compound	space group	method	result
hexagonal Ti6RuSn2	#189	DFT (r2SCAN)	nearest-neighbour Ti–Ru distance 2.51 Å; nearest-neighbour Ti–Sn distance 2.86 Å
monoclinic NaTlLaCl5	#15	r²SCAN+rVV10	nearest-neighbour Na–Cl distance 2.62 Å; nearest-neighbour La–Cl distance 2.76 Å; nearest-neighbour Tl–Cl distance 3.09 Å
CuMn7(PO4)12	P1	r²SCAN+U	nearest-neighbour P–O distance 1.51 Å; nearest-neighbour Mn–O distance 1.85 Å; nearest-neighbour Cu–O distance 1.89 Å
rhombohedral CsRb2Ga3F12	#166	DFT (r2SCAN)	nearest-neighbour Ga–F distance 1.82 Å; nearest-neighbour Rb–F distance 2.79 Å; nearest-neighbour Cs–F distance 2.88 Å
tetragonal RbTlVCl4	#107	r²SCAN+U+rVV10	nearest-neighbour V–Cl distance 2.46 Å; nearest-neighbour Rb–Cl distance 3.18 Å; nearest-neighbour Tl–Cl distance 3.19 Å
rhombohedral K7SrY2B15O30	#155	DFT (r2SCAN)	nearest-neighbour B–O distance 1.33 Å; nearest-neighbour Y–O distance 2.21 Å; nearest-neighbour Sr–O distance 2.53 Å; nearest-neighbour K–O distance 2.73 Å
tetragonal NbCuGeSi	#129	DFT (r2SCAN)	nearest-neighbour Cu–Si distance 2.39 Å; d_NN(Ge–Ge) 2.57 Å; nearest-neighbour Nb–Si distance 2.69 Å
monoclinic AgHg2TcF6	#10	DFT (r2SCAN)	nearest-neighbour Tc–F distance 1.92 Å; nearest-neighbour Ag–F distance 2.34 Å; nearest-neighbour Hg–F distance 2.69 Å